Calculated properties

The cubic stacking band of 4 layers on (0001) in zinc(II) sulfide (space group #186) (both boundaries taken together) was studied in PBEsol on r2SCAN geometries, where its step in an electron's potential energy across the fault (going towards the cation face) equals -0.032 eV.
Within LDA, rutile-type TiO$_2$ ((110) film clamped to the lattice of SnO2, space group Ima2, the ideal rutile cell's axes a ≤ b) (remark: not checked against measurements; the cell is polar, so this may be a frozen ferroelectric's response; undoped rutile TiO2 comes out much too soft) is found to have an ionic polarization from formal charges of 57.4 μC/cm².
Within HISS, Rh at an interstitial site in sapphire (aluminium oxide) (net magnetization 0 μB (q = -1), 1 μB (q = -2)) (remark: the same atoms are lower as another defect; this method missed its lab check) is found to have a transition level above valence band (-1/-2) of 8.51 eV and a transition level below conduction band (-1/-2) of 0.93 eV.
Within optB88-vdW//rev-vdW-DF2, the reaction Ru(PF3)5(g) + 15 H2O(g) → Ru(s) + 15/2 O2(g) + 5 PH3(g) + 15 HF(g) (remark: this method missed its lab check, putting depositions too far uphill) is found to have an electronic reaction energy of 45.79 eV, a reaction free energy with each gas at 1 bar (200 °C) of 35.80 eV, a reaction free energy with each gas at 1 bar (300 °C) of 34.11 eV and a reaction free energy with each gas at 1 bar (400 °C) of 32.42 eV.
Within r2SCAN-D4//PBE0-D3(BJ), the gas-phase reaction SiBr2(CH3)2 → SiBr(CH2)(CH3) + HBr (remark: the same calculation in ωB97M-V missed its lab check on main-group barriers; the saddle lies below the separated products) is found to have an activation enthalpy at 298 K (one step) of 290.6 kJ/mol.
Si–O scission in Si(OH)$_3$-OH by HF$_2$⁻(aq) (extra explicit waters: 3, etchant: 1 M, mechanism: associative) was studied in DLPNO-CCSD(T)/CBS//B3LYP-D4 plus ωB97M-V/SMD solvation (remark: this method missed its lab check; the change with temperature is unreliable), where its log10 of the Eyring rate per bond in s⁻¹ (80 °C, 1 mol/L of etchant) equals 2.8.
An O atom (bonded to 2 In, 1 Ga and 1 Zn; 3.35 Å from the defect) at interstitial H (charge +1; as a hydroxyl; nearest metals In at 2.6 Å, In at 2.8 Å, Ga at 2.8 Å, In at 2.9 Å and Ga at 3.1 Å) in amorphous indium gallium zinc oxide with an atomic ratio of In:Ga:Zn = 2:1:1 was studied in r2SCAN (remark: such values missed their lab check; a learned potential made the glass), where its quadrupole coupling C_Q of ¹⁷O equals 3.95 MHz and its field-gradient asymmetry η equals 0.65.
Within r2SCAN-D4/SMD//B3LYP-D4 with 12 explicit outer waters, the aqueous equilibrium [TiO(OH)4]²⁻ + Cl⁻ + H⁺ ⇌ [TiO2Cl(OH)]²⁻ + 2 H2O (remark: not checked against measurements, and ωB97M-V/SMD's mean absolute error on binding constants is 1.8 log units) is found to have a log10 of the equilibrium constant at 25 °C of 0.5.
a 6-atom Mo cluster on monolayer MoS2 (lowest flat-lying form) was studied in r2SCAN+rVV10, where its shortest Mo-Mo distance within the cluster equals 2.13 Å, its shortest distance to a surface S atom equals 2.38 Å, its net Bader charge on the cluster equals 1.56 e, its net Hirshfeld spin moment on the cluster equals 1.5 μB and its adhesion energy against the free cluster frozen in this shape (positive if bound) equals 5.08 eV.
an interstitial O$_2$ molecule in a-InGaO with In:Ga = 1:5 (site: beside a void, form at q = 0: triplet O$_2$, metal bonds: none on either O, E$_C$ − E$_F$ = 0 eV, reference: O$_2$(g)) was studied in DD-PBE0 (remark: a learned potential made the glass; not checked against measurements, and a related check on crystals missed; without dispersion; one site in one model; includes a lasting rearrangement of the glass), where its formation energy (charge -2) equals -1.90 eV.
gas-phase abstraction from InF$_3$ by CH$_3$ to form InF$_2$ and CH$_3$F was studied in ωB97X-D3(BJ), where its Hirshfeld charge on the In in the first product equals 0.71 e, its C-F distance (new bond in the second product) equals 1.39 Å, its C-F Mayer bond order (new bond in the second product) equals 0.86 and its Hirshfeld charge on the C in the second product equals -0.01 e.
the isolated neutral Nb–Te diatomic system (lowest-energy state found, separate α and β spatial orbitals) was studied in scalar-relativistic r2SCAN, where its net number of unpaired spins (2.4 Å apart) equals 3.
Within harmonic transition-state theory on RPBE//rev-vdW-DF2, CH$_3$CC* → CH$_2$CC* + H* on the Si-terminated (10$\bar{1}$1) surface of hexagonal MoSi$_2$ is found to have a log10 of the forward rate constant in s⁻¹ (200 °C) of -1.8, a log10 of the forward rate constant in s⁻¹ (300 °C) of 0.8, a log10 of the forward rate constant in s⁻¹ (400 °C) of 2.6 and a log10 of the backward rate constant in s⁻¹ (300 °C, per site at unit coverages) of 5.3.
Within rev-vdW-DF2 on r2SCAN+rVV10 geometries, one Pd atom on free-standing pristine graphene, at 6% biaxial tension (remark: the same calculation in r2SCAN+rVV10 missed its lab check) is found to have a binding energy (at its deepest site, against the free atom, positive if bound) of 1.69 eV and an energy relative to the free atom (at the transition state for passing through) of 3.97 eV.
gaseous Al2(dmap)2(Me)4 (from the crystal with space group P21/c, 4 formula units per primitive cell, hypothetical packing copied from the In analogue, an ordered model of a disordered crystal) was studied in rev-vdW-DF2, where its dipole moment equals 0.00 D, its mean Al-O bond length equals 1.910 Å, its mean Al-C bond length equals 1.990 Å and its mean Al-N bond length equals 2.431 Å.
Mg substituting for Ti in tetragonal strontium titanium oxide (space group #140) (charge -1, spin 1/2, about C1 symmetry, nucleus: O with 2 Ti at 1.98 to 2.11 Å and 3 Sr at 2.68 to 2.79 Å, 2.38 Å from the atom with the most spin) was studied in DD-PBE0 on HSE06 geometries (remark: this charge is never the stable one; some of the distortion may be the host's own), where its isotropic ¹⁷O hyperfine coupling a equals -37.8 MHz, its axial ¹⁷O hyperfine coupling b (A∥ = a + 2b) equals -66.8 MHz, its quadrupole coupling eQVzz/h of ¹⁷O equals -7.20 MHz and its net spin on the atom (in its Voronoi cell) equals 0.424 electrons.